Computed values

HSE06 gives Ga3AsBi2 (space group Cmc21) (remark: doubtful: it includes the strain energy of another functional's geometry) an enthalpy of formation of -0.13 eV per atom.

HSE06 predicts that CaZrIr (space group P4/nmm) (remark: doubtful: it includes the strain energy of another functional's geometry) has an enthalpy of formation of -0.62 eV per atom.

SevenNet-l3i5 (machine-learned potential) predicts that PdNiGe (space group P4/nmm) has an enthalpy of formation of -0.47 eV per atom.

MACE-MPA-0 (machine-learned potential) gives Zn3HgS2Se2 (space group C2) an enthalpy of formation of -0.61 eV per atom.

PBEsol predicts that Sr2Ni2InSn5 (space group Amm2) has an enthalpy of formation of -0.48 eV per atom.

PBEsol+SOC predicts that NaMg2InSe3S (space group Cm) (remark: doubtful: it includes the strain energy of another functional's geometry) has an enthalpy of formation of -1.01 eV per atom.

HSE06 gives Zr3BC3 (space group P4/mmm) an enthalpy of formation of -0.86 eV per atom.

r2SCAN+SOC gives In2Ga3As4Sb (space group R3m) (remark: doubtful: it includes the strain energy of another functional's geometry) an enthalpy of formation of -0.32 eV per atom.

PET-OMat-S (machine-learned potential) predicts that Ni6SbAs (space group Cmmm) has an enthalpy of formation of -0.11 eV per atom.

RPA@r2SCAN predicts that SrGaSb (space group P3m1) has an enthalpy of formation of -0.71 eV per atom.

LDA gives Mg5Li (space group P-62m) an enthalpy of formation of -0.03 eV per atom.

GAM predicts that ZrWSi (space group Ima2) has an enthalpy of formation of -0.73 eV per atom.

HSE06 gives HfTaAg (space group P4/nmm) (remark: doubtful: it includes the strain energy of another functional's geometry) an enthalpy of formation of -0.03 eV per atom.

AM05 predicts that CsBiIn2Br6 (space group R3) has an enthalpy of formation of -0.96 eV per atom.

Measurements on NiSi2 (Fm-3m) find a formation enthalpy of -92.9 kJ/mol (298 K). r2SCAN+rVV10 predicts that NiSi2 (space group Pnnm) has an enthalpy of formation of -0.17 eV per atom.

PET-MAD-S 1.6 (machine-learned potential) gives Sn2CSi (space group C2) an enthalpy of formation of 0.54 eV per atom.

PBEsol gives PtCu3Ag2 (space group P-3m1) an enthalpy of formation of 0.03 eV per atom.

LDA gives VNb2Pt (space group P42/mmc) an enthalpy of formation of -0.33 eV per atom.

PBEsol gives La4Au2O (space group I4/mmm) an enthalpy of formation of -1.24 eV per atom.

mBEEF predicts that La2ZnO2 (space group I4/mmm) has an enthalpy of formation of -2.55 eV per atom.

PBEsol gives ZrIrCuAl (space group F-43m) an enthalpy of formation of -0.63 eV per atom.

HSE06 predicts that ZrAgCuSn (space group F-43m) has an enthalpy of formation of -0.07 eV per atom.

RPA@r2SCAN predicts that Ta2MoPd (space group Fm-3m) has an enthalpy of formation of -0.11 eV per atom.

PBEsol predicts that TaRhNi (space group P63/mmc) has an enthalpy of formation of -0.44 eV per atom.